First-principles data

β-Si3N4(10-10) with 4.5 NH2 and 4.5 NH per nm², gain peak (mostly the C-H stretch of CH3 bonded to N) in the infrared difference spectrum (after less before, reacting groups only, field normal to the surface, 20 cm-1 line width) of the step N-H* + Hf(NMe2)4 → N-Hf(NMe2)3* + HNMe2, 1.3 nm² cell by r²SCAN+rVV10 (remark: not checked against measurements; the product may have lower forms) -> IR intensity gained per cell (single-line equivalent at equal height) 8.5 km/mol
GaN (gallium mononitride), interstitial Fe (Feᵢ), q = +1, spin state 2S = 3 by PBEsol -> on-site spring constant k_min of iron in the most compliant direction 9.0 eV/Å², on-site IFC of Fe (intermediate axis) 11.9 eV/Å², on-site IFC of Fe (stiffest axis) 11.9 eV/Å²